Simulation summary

At the PBE level, V2CrNbTa2C4 (space group #6) (on the lattice of Ta2HfNbV2C4) shows an average DOS within approximately ±0.2 eV of the Fermi level of 0.598 states/eV per atom, a spin polarization near EF of 27.19 % and a maximum site-projected spin moment of 1.251 Bohr magnetons.
According to MS2, a sheet of CrSSe (on the lattice of VSSe) has a net magnetization of 0.77 μB/atom.
At the PET-OMat-S (machine-learned potential) level, Ti3TaSi2Ge2 (space group #47) shows a V/N of 15.8 Å^3/atom.
According to TPSS, RuTiO4 (space group #14) has a net magnetization of 0.31 μB/atom.
At the MACE-MPA-0 (machine-learned potential) level, gallium orthotantalate (GaTaO4) (space group #152) shows a B0 of 14 GPa.
At the PBE level, TiW (space group P4/mmm) shows an average DOS within approximately ±0.2 eV of the Fermi level of 1.198 states/eV per atom, a mean carrier speed at the Fermi energy of 3.890 10⁵ m/s, a spin polarization near EF of -1.31 % and a maximum site-projected spin moment of 0.302 Bohr magnetons.
At the SCAN level, Zr3C2 (space group #194) shows an average DOS within approximately ±0.2 eV of the Fermi level of 0.231 states/eV per atom.
At the LDA level, Sc3BSn (space group Pm-3m) (+2% uniaxial strain along [111]) shows an E_strain of 3.654 meV/atom and a uniaxial stress σ (positive in tension) of 3.110 GPa.